Calculated properties

Q: What does r2SCAN give for monoclinic AlCo₃Nb₂₀Pt₆ [Pm] (remark: the magnetic order is undecided)?
A: The largest atomic magnetic moment is 1.53 μ_B, the magnetization is 0.03 T, the absolute spin polarisation at the Fermi level is 7 % and the min(E_non-FM) − EFM is -14 meV per magnetic atom.

Task: estimate the r2SCAN result for tetragonal Co₂Fe₃NTi [P4/mmm].
Answer: largest atomic magnetic moment 3.10 μ_B, magnetization 1.82 T, absolute spin polarisation at the Fermi level 38 % and min(E_non-FM) − EFM 37 meV per magnetic atom

Q: What does r²SCAN+rVV10 give for orthorhombic Al₁₆In₁₆MoSb₃₁ [Cmm2]?
A: The largest atomic magnetic moment is 1.98 μ_B, the magnetization is 0.00 T and the min(E_non-FM) − EFM is -2 meV per magnetic atom.

Q: What does r2SCAN give for hexagonal C₂TaU [P6₃/mmc]?
A: The largest atomic magnetic moment is 1.14 μ_B, the magnetization is 0.00 T, the absolute spin polarisation at the Fermi level is 0.00 % and the min(E_non-FM) − EFM is -24 meV per magnetic atom.

Task: estimate the PBEsol result for NiHf8C4S8 [P3m1] (remark: the magnetic order is undecided).
Answer: largest atomic magnetic moment 0.32 μ_B, magnetization 0.02 T, absolute spin polarisation at the Fermi level 27 % and min(E_non-FM) − EFM 1 meV per magnetic atom

Task: estimate the r²SCAN+rVV10 result for tetragonal Bi₂MnO₄ [P4₂/mbc].
Answer: largest atomic magnetic moment 4.04 μ_B, magnetization 0.00 T and min(E_non-FM) − EFM -38 meV per magnetic atom

Task: estimate the r2SCAN result for Ta4Ru5 [I4/mmm] (remark: the magnetic order is undecided).
Answer: largest atomic magnetic moment 0.48 μ_B, magnetization 0.11 T, absolute spin polarisation at the Fermi level 34 % and min(E_non-FM) − EFM 1 meV per magnetic atom

Task: estimate the HSE06 result for triclinic GaO₁₆Sn₁₁Sr₄ [P1] (remark: the magnetic order is undecided).
Answer: largest atomic magnetic moment 0.08 μ_B and magnetization 0.02 T

Task: estimate the r²SCAN+U result for 6H-MnO₃Sr.
Answer: largest atomic magnetic moment 2.51 μ_B, magnetization 0.00 T and min(E_non-FM) − EFM -66 meV per magnetic atom
Experimentally, MnO3Sr (cubic perovskite, Pm-3m) has an ordered moment of 2.6 μB (for Mn).

Q: What does r²SCAN+U give for cubic CoNi₁₆O₃₂Si₇ [P4̄3m] (remark: the magnetic order is undecided)?
A: The largest atomic magnetic moment is 2.89 μ_B, the magnetization is 0.24 T and the min(E_non-FM) − EFM is -67 meV per magnetic atom.

Q: What does r2SCAN give for B2 RuV?
A: The largest atomic magnetic moment is 0.93 μ_B, the magnetization is 0.35 T, the absolute spin polarisation at the Fermi level is 70 % and the min(E_non-FM) − EFM is 43 meV per magnetic atom.

Q: What does r²SCAN+U give for T′-La₄Ni₃O₈?
A: The largest atomic magnetic moment is 1.39 μ_B, the magnetization is 0.00 T and the min(E_non-FM) − EFM is -64 meV per magnetic atom.

Q: What does r2SCAN give for monoclinic Ga₄NbO₈ [C2/m]?
A: The largest atomic magnetic moment is 0.26 μ_B, the magnetization is 0.00 T and the min(E_non-FM) − EFM is -22 meV per magnetic atom.

Task: estimate the r2SCAN result for triclinic Mo₁₆NaO₅₆TcZn₆ [P1] (remark: the magnetic order is undecided).
Answer: largest atomic magnetic moment 2.12 μ_B, magnetization 0.03 T and min(E_non-FM) − EFM 0.0 meV per magnetic atom

Q: What does r2SCAN give for monoclinic C₈Ta₄Y₄Zr₃ [C2/m] (remark: the magnetic order is undecided)?
A: The largest atomic magnetic moment is 0.11 μ_B, the magnetization is 0.06 T and the absolute spin polarisation at the Fermi level is 35 %.

Q: What does r2SCAN give for Co2Be3Si [P4mm] (remark: the magnetic order is undecided)?
A: The largest atomic magnetic moment is 0.63 μ_B, the magnetization is 0.13 T, the absolute spin polarisation at the Fermi level is 32 % and the min(E_non-FM) − EFM is 0.0 meV per magnetic atom.

Q: What does r2SCAN give for tetragonal Al₂LiSc₅ [P4/mmm]?
A: The largest atomic magnetic moment is 0.36 μ_B, the magnetization is 0.00 T, the absolute spin polarisation at the Fermi level is 0.00 % and the min(E_non-FM) − EFM is -10 meV per magnetic atom.

Task: estimate the r2SCAN result for ZrV2O4 [P3121].
Answer: largest atomic magnetic moment 1.90 μ_B, magnetization 0.00 T and min(E_non-FM) − EFM -124 meV per magnetic atom

Task: estimate the r2SCAN result for rhombohedral Co₃Sn₂Zr₂ [R3m].
Answer: largest atomic magnetic moment 1.46 μ_B, magnetization 0.00 T and absolute spin polarisation at the Fermi level 0.00 %

Q: What does r²SCAN+U give for monoclinic FeK₆O₁₂W₂ [C2/m]?
A: The largest atomic magnetic moment is 1.44 μ_B, the magnetization is 0.00 T and the min(E_non-FM) − EFM is -2 meV per magnetic atom.

Task: estimate the r²SCANh result for monoclinic Mn₁₁RhSe₁₂ [C2/m].
Answer: largest atomic magnetic moment 4.43 μ_B and magnetization 0.10 T

Task: estimate the HSE06 result for triclinic BaHf₃O₂₄V₈ [P1̄] (remark: the magnetic order is undecided).
Answer: largest atomic magnetic moment 0.72 μ_B

Task: estimate the r2SCAN result for MoNi12Zn3 [P4/mmm] (remark: the magnetic order is undecided).
Answer: largest atomic magnetic moment 0.51 μ_B, magnetization 0.00 T, absolute spin polarisation at the Fermi level 0.00 % and min(E_non-FM) − EFM -1 meV per magnetic atom

Q: What does r2SCAN give for orthorhombic B₄Fe₄Ga [Immm]?
A: The largest atomic magnetic moment is 2.07 μ_B, the magnetization is 1.05 T, the absolute spin polarisation at the Fermi level is 48 % and the min(E_non-FM) − EFM is 23 meV per magnetic atom.

Task: estimate the r²SCAN+U result for O₂V(M1) [P2₁/c] (remark: the magnetic order is undecided).
Answer: largest atomic magnetic moment 0.82 μ_B, magnetization 0.39 T and min(E_non-FM) − EFM 0.0 meV per magnetic atom

Task: estimate the r²SCAN+U result for rhombohedral Fe₂Mo₃O₁₂ [R3̄].
Answer: largest atomic magnetic moment 4.03 μ_B, magnetization 0.00 T and min(E_non-FM) − EFM -7 meV per magnetic atom
Measurements on Fe2Mo3O12 (P21/c) find an ordered moment of 4.34 μB (for Fe, neutron diffraction).

Task: estimate the r2SCAN result for K2MgSn [P63/m] (remark: the magnetic order is undecided).
Answer: largest atomic magnetic moment 0.01 μ_B, magnetization 0.01 T and absolute spin polarisation at the Fermi level 11 %

Q: What does r2SCAN give for cubic Co₃V [Pm3̄m]?
A: The largest atomic magnetic moment is 1.13 μ_B, the magnetization is 0.50 T and the absolute spin polarisation at the Fermi level is 93 %.

Task: estimate the r²SCAN+D4 result for trigonal I₆Nb₃Te₂ [P3m1] (remark: the magnetic order is undecided).
Answer: largest atomic magnetic moment 0.32 μ_B, magnetization 0.03 T, absolute spin polarisation at the Fermi level 83 % and min(E_non-FM) − EFM 0.0 meV per magnetic atom

Task: estimate the r2SCAN result for orthorhombic CoReSi [Pnma] (remark: the magnetic order is undecided).
Answer: largest atomic magnetic moment 0.28 μ_B, magnetization 0.06 T, absolute spin polarisation at the Fermi level 39 % and min(E_non-FM) − EFM 0.0 meV per magnetic atom

Q: What does r2SCAN give for Co6GeSi [P4/mmm]?
A: The largest atomic magnetic moment is 1.98 μ_B, the magnetization is 1.18 T, the absolute spin polarisation at the Fermi level is 29 % and the min(E_non-FM) − EFM is 130 meV per magnetic atom.

Task: estimate the r2SCAN result for orthorhombic Ba₃O₉Ru₂ [Cmcm] (remark: the magnetic order is undecided).
Answer: largest atomic magnetic moment 0.90 μ_B, magnetization 0.22 T and min(E_non-FM) − EFM 1 meV per magnetic atom